- In$_{6}$Ti$_{5}$Hf [Immm]: r2SCAN+SOC near-Fermi-level density of states (DOS, window half-width ≈ 0.4 eV) 0.732 states/eV per atom
- Au$_{2}$RhY [I$\bar{4}$m2], neutral xenon in an interstitial position ($\mathrm{Xe_{i}}$), 32-atom cell: HISS (remark: doubtful: a label or description may not fit the structure that was computed) near-Fermi-level density of states (DOS, window half-width ≈ 0.4 eV) 0.276 states/eV per atom
- FeMn$_{3}$Si$_{4}$ [R3], neutral iron-on-silicon antisite ($\mathrm{Fe_{Si}}$) (next to 1 Fe, 6 Mn and 6 Si), 32-atom cell: PBEsol (remark: doubtful) near-Fermi-level density of states (DOS, window half-width ≈ 0.4 eV) 0.865 states/eV per atom, spin polarisation near the Fermi level -17.23 %, net spin magnetization integrated over the cell 7.518 μ_B, largest atomic spin magnetic moment 0.906 μ_B
- MgTi2Rh3 [P4/mmm], neutral Mg vacancy, 24-atom cell: PBEsol near-Fermi-level density of states (DOS, window half-width ≈ 0.4 eV) 0.699 states/eV per atom
- Ge$_{8}$SiC [Imm2]: LDA near-Fermi-level density of states (DOS, window half-width ≈ 0.4 eV) 0.080 states/eV per atom
- MoPt6Pd [P4/mmm], neutral Mo vacancy, 32-atom cell: r2SCAN+SOC near-Fermi-level density of states (DOS, window half-width ≈ 0.4 eV) 1.016 states/eV per atom
- Ti3Cu3O [Fd-3m], S substituting for O, 1 in 4: LDA (remark: doubtful: the average over energy may be far from the value at the Fermi level itself, and can even change the other way) near-Fermi-level density of states (DOS, window half-width ≈ 0.4 eV) 0.938 states/eV per atom
- Pt$_{3}$NiRh$_{6}$Ir$_{4}$ [P1]: r2SCAN near-Fermi-level density of states (DOS, window half-width ≈ 0.4 eV) 1.299 states/eV per atom, ΔH$_{mix}$ relative to Ir$_{2}$Rh$_{3}$Pt$_{2}$ (C2/m) and Ir$_{2}$Rh$_{3}$Ni$_{2}$ (C2/m) 1.558 meV/atom
- Zr$_{2}$Hf [P6/mmm], neutral interstitial hafnium ($\mathrm{Hf_{i}}$), 36-atom cell: optB88-vdW near-Fermi-level density of states (DOS, window half-width ≈ 0.4 eV) 0.965 states/eV per atom
- Ni$_{4}$Pt$_{4}$Mg [I4/mmm]: PBEsol near-Fermi-level density of states (DOS, window half-width ≈ 0.4 eV) 1.378 states/eV per atom, spin polarisation near the Fermi level -22.44 %, shear modulus (VRH average) 89.50 GPa, E$_{Hill}$ 234.5 GPa, elastic stiffness constant C$_{11}$ 312.0 GPa, elastic stiffness constant C$_{12}$ 116.0 GPa
- Ag$_{3}$CrS$_{4}$ [I$\bar{4}$2m], neutral silver vacancy ($\mathrm{V_{Ag}}$) (site 1 of 2), 32-atom cell: rVV10 near-Fermi-level density of states (DOS, window half-width ≈ 0.4 eV) 0.377 states/eV per atom, spin polarisation near the Fermi level 60.26 %, net spin magnetization integrated over the cell 2.989 μ_B, largest atomic spin magnetic moment 1.257 μ_B
- HfTa3C2 [P-3m1], Ti substituting for Hf, 1 in 6: HSE06 near-Fermi-level density of states (DOS, window half-width ≈ 0.4 eV) 0.361 states/eV per atom